Calculated properties

At the HSE06 hybrid DFT level, cubic K3TeO4F in P-43m, No. 215 shows a theoretical band gap of 5.13 eV. At the GGA-PBEsol level, CdZn4S2Te3 in Cm shows a theoretical band gap of 0.90 eV. According to r2SCAN meta-GGA, orthorhombic Pb5Ge2Sn3 in Imm2, No. 44 (+2% biaxial strain parallel to (010)) has a lattice constant a of 4.715 Å, a lattice constant b of 4.570 Å, a lattice constant c of 34.05 Å, a density of 6.959 g/cm³, a mean distance to the nearest neighbour of 2.839 Å and a shortest distance from Sn to its first shell of neighbours of 2.738 Å. At the GGA-PBEsol level, trigonal Cu2ErAs2 in P-3m1, No. 164 (keeping the UCu2As2 lattice) shows a net moment of 0.53 μB/atom.